At the DFT-r2SCAN level, AgZn$_{2}$AlTe$_{4}$ in I$\bar{4}$2m, No. 121 shows a CBM shift per unit temperature at 300 K excluding lattice expansion of -0.17 meV/K, a CBM ZPR (fixed lattice) of -18 meV and a fixed-lattice ΔE$_{CBM}$(300 K) of -59 meV.